Simulation summary

gaseous SiF2(O2CH) (name: difluoro(formato)silicon) was studied in ωB97M-V//ωB97X-D3(BJ) (remark: not checked against measurements), where its electron affinity (adiabatic, anion rearranged) equals 2.62 eV.

gaseous Si3H8 (name: trisilane) was studied in CCSD(T)//ωB97X-D3(BJ) (remark: not checked against measurements; the ion is at best metastable), where its adiabatic EA equals -0.18 eV and its vertical detachment energy of the anion equals 0.81 eV.

gaseous BMe(O2CH) (name: (formato)(methyl)boron) was studied in ωB97M-V//ωB97X-D3(BJ) (remark: not checked against measurements), where its adiabatic EA equals 0.70 eV.

Within PBE0-D3(BJ)//ωB97X-D3(BJ), gaseous WCp(CO) (name: carbonyl(cyclopentadienyl)tungsten) (remark: not checked against measurements; a ground state's spin is unsure; the ion may have a lower form) is found to have an adiabatic EA of 1.05 eV.

gaseous SeH(SiH3) (name: hydrido(silyl)selenium) was studied in CCSD(T)//ωB97X-D3(BJ) (remark: not checked against measurements; the ion is at best metastable), where its adiabatic EA equals -0.30 eV and its vertical detachment energy of the anion equals 1.23 eV.

Within r2SCAN-D4//ωB97X-D3(BJ), gaseous Ti(OMe)3 (name: trimethoxotitanium) (remark: not checked against measurements; more diffuse functions might bind the anion more) is found to have an adiabatic EA of -0.05 eV and a vertical detachment energy of the anion of 0.03 eV.

gaseous ZnMe(OSiMe3) (name: methyl(trimethylsiloxo)zinc) was studied in PBE0-D3(BJ)//ωB97X-D3(BJ) (remark: not checked against measurements; the ion is at best metastable), where its adiabatic EA equals -0.03 eV and its vertical detachment energy of the anion equals 1.13 eV.

Within PBE0-D3(BJ)//ωB97X-D3(BJ), gaseous InMe3(thf) (name: trimethyl(tetrahydrofuran)indium) (remark: not checked against measurements; the ion is at best metastable; a dipole-bound anion wouldn't show in this basis) is found to have an adiabatic electron affinity (anion is a weakly bound complex of fragments) of -0.04 eV.